Calculated properties

second transition state in the aqueous cleavage of the Ge-Ge bond of GeH(OH)2-GeH3 (a cluster model of germanium) by F⁻ with NH4⁺, 3 further explicit waters, etchant at 1 mol/L, its parts already together, direct path with no adduct; at this point: H transfer
functional: ωB97M-V/SMD//B3LYP-D4
IAO atomic charge at the Ge centre: 1.50 e
IAO charge on the leaving Ge: -0.09 e

the second intermediate in the aqueous cleavage of the Ge-Ge bond of Ge(OGeH3)2(GeH3)-GeH3 (a cluster model of germanium under its native oxide) by OH⁻, 3 further explicit waters, etchant at 1 mol/L, associative path; at this point: with the bond broken and a new group on the center
functional: ωB97M-V/SMD//B3LYP-D4
IAO atomic charge at the Ge centre: 1.32 e
IAO charge on the leaving Ge: -0.39 e

the third transition state in the aqueous cleavage of the Ge-Si bond of Ge(OH)2-Si on an edge of a ten-atom cage cut from silicon and capped with H, as on a (100) face, with Si elsewhere (a cluster model of SiGe) by F⁻, 3 further explicit waters, etchant at 1 mol/L, associative path; at this point: H transfer
functional: ωB97M-V/SMD//B3LYP-D4
IAO atomic charge at the Ge centre: 1.36 e
IAO charge on the leaving Si: -0.16 e

second intermediate in the aqueous-phase oxidation of the Ge-Si bond of Ge(OH)F₂-SiH₃ by H₂O₂, with Ge(OH)F₂-SiH₃ modelling SiGe, 3 further explicit waters, etchant at 1 mol/L, multistep oxidation; at this point: with the bond broken and nothing in its place
functional: ωB97M-V/SMD//B3LYP-D4
IAO atomic charge at the Ge centre: 1.01 e
IAO charge on the leaving Si: 1.02 e

transition state in the aqueous cleavage of the Ge-Si bond of Ge(OH)-Si at a corner of a ten-atom cage cut from silicon and capped with H, as on a (111) face, with Si elsewhere (a cluster model of SiGe) by HF2⁻, 3 further explicit waters, etchant at 1 mol/L, direct path with no adduct; at this point: Ge-F forms, Ge-Si breaks and 2 H transfers
functional: ωB97M-V/SMD//B3LYP-D4
IAO atomic charge at the Ge centre: 0.89 e
IAO charge on the leaving Si: -0.20 e
WBI of the forming Ge–F bond: 0.60